compound & symmetry & method & remark & energy of mixing from PbSO3 and PbSeO3 in the P21/m structure [meV/atom] \\
\hline
Pb2SeSO6 & Pm, no. 6 & r²SCAN+rVV10 & doubtful: it includes the strain energy of another functional's geometry & -0.047 \\